HSE06 hybrid DFT predicts that an O vacancy with added F near the interface of orthorhombic Hf0.5Zr0.5O2(100) on amorphous SiO2 (0.6 Å into the amorphous SiO2 from interface 1) (remark: one site in one model) has a net spin moment (charge state 0) of 1 μB, a length of the F atom's shortest bond, to Hf (charge state 0) of 1.936 Å, an intrinsic atomic orbital (IAO) charge of the F atom (charge state 0) of -0.51 e and a largest Hirshfeld spin of one atom, on Si (charge state 0) of 0.57 μB. RPBE-D3(0) on r2SCAN+rVV10 geometries gives one C atom on free-standing graphene with a divacancy rebuilt as three pentagons and three heptagons (at the transition state for passing through) (remark: bonds of the sheet break open; changing places with one of the sheet's atoms may be far easier) a net spin moment of 1 μB. HSE06 hybrid DFT predicts that N_O point defect close to the interface of amorphous Al2O3 on amorphous InGa3Zn2O8 (2.5 Å into the amorphous InGa3Zn2O8 from interface 1, at a site bonded to 2 Ga + 2 Zn) (remark: one site in one model) has a net spin moment (charge state +3) of 2 μB, a length of the N atom's shortest bond, to O (charge state +3) of 1.212 Å, an intrinsic atomic orbital (IAO) charge of the N atom (charge state +3) of -0.22 e and a largest Hirshfeld spin of one atom, on N (charge state +3) of 0.91 μB. HSE06 hybrid DFT gives near-interfacial V_O defect with one S atom added, a-La2O3 on a-SiO2 (1.8 Å into the amorphous La2O3 from interface 1) (remark: one site in one model; a broken-symmetry spin state; its depth differs with its charge) a net spin moment (charge state -2) of 0.00 μB, a length of the S atom's shortest bond, to La (charge state -2) of 2.924 Å, an intrinsic atomic orbital (IAO) charge of the S atom (charge state -2) of -0.59 e and a largest Hirshfeld spin of one atom, on La (charge state -2) of -0.29 μB. HSE06-D3(BJ) on r2SCAN+rVV10 geometries predicts that one H atom on free-standing monolayer h-BN, Stone–Wales defected (the relaxed defect's two sides differ, and one is called the upper, at the transition state for passing through) (remark: the atom heals the defect) has a net spin moment of 1 μB and a calculated gap between the filled and empty levels at Γ (in a periodic sheet of 72 atoms) of 2.10 eV. HSE06 hybrid DFT predicts that an O-vacancy–N complex near the interface of SiO2 on the basal polar faces of 4H-SiC (0.9 Å into the amorphous SiO2 from interface 1, the Si face, (0001), of 4H-SiC against SiO2) (remark: one site in one model) has a net spin moment (charge state -1) of 0.00 μB, a length of the N atom's shortest bond, to Si (charge state -1) of 1.599 Å and an intrinsic atomic orbital (IAO) charge of the N atom (charge state -1) of -1.21 e. HSE06 hybrid DFT predicts that near-interfacial V_O defect with one F atom added, a-Al2O3 on a-SiO2 (0.5 Å into the amorphous SiO2 from interface 1) (remark: one site in one model) has a net spin moment (charge state 0) of 1 μB, a length of the F atom's shortest bond, to Si (charge state 0) of 1.591 Å, an intrinsic atomic orbital (IAO) charge of the F atom (charge state 0) of -0.47 e and a largest Hirshfeld spin of one atom, on Al (charge state 0) of 0.28 μB. HSE06 hybrid DFT predicts that O_i point defect near the interface of a-Al2O3 on a-In3GaZn2O8 (5.0 Å into the amorphous Al2O3 from interface 2, bonded to 2 Al + 1 O at charge 0, bonded to 3 Al at charge -2) (remark: one site in one model; its depth differs with its charge) has a net spin moment (charge state -1) of 1 μB, a length of the O atom's shortest bond, to Al (charge state -1) of 1.859 Å, an intrinsic atomic orbital (IAO) charge of the O atom (charge state -1) of -0.73 e and a largest Hirshfeld spin of one atom, on O (charge state -1) of 0.49 μB.